Calculated properties

When Li2V2O5F2 (Cc) is calculated with r2SCAN, the energy separation between the two highest valence bands is 0.00 eV.

When Ba2P2S6 (P2_1/c) is calculated with r²SCAN+rVV10, the energy separation between the two highest valence bands is 0.00 eV.

We ran r²SCAN+rVV10 on C12H14O3 (P-1) and found that its energy separation between the two highest valence bands is 0.02 eV.

When Nd(SO4)Cl (P2_1/c) is calculated with r2SCAN, the energy separation between the two highest valence bands is 0.00 eV.

When CsCuBr2Cl (I4/mmm) is calculated with r²SCAN+rVV10, the energy separation between the two highest valence bands is 0.44 eV.

We ran r²SCAN+rVV10 on Cs3RbAg2Sb2 (Pm) and found that its energy separation between the two highest valence bands is 0.20 eV.

We ran r2SCAN on Ba3CaNb2O9 (P-3m1) and found that its energy separation between the two highest valence bands is 0.00 eV.

We ran r²SCAN+rVV10 on Cs3KZn2Br8 (P-3m1) and found that its energy separation between the two highest valence bands is 0.00 eV.

When SrPbGeO4 (P2_12_12_1) is calculated with r2SCAN, the energy separation between the two highest valence bands is 0.00 eV.

When K4H3Br (P-3m1) is calculated with r²SCAN+rVV10, the energy separation between the two highest valence bands is 0.15 eV.

When C7H20Cl3CoN4O5 (Pc) is calculated with r²SCAN+rVV10, the energy separation between the two highest valence bands is 0.00 eV.

We ran r²SCAN+rVV10 on C15H12BrFN2O4 (P1) and found that its energy separation between the two highest valence bands is 0.16 eV.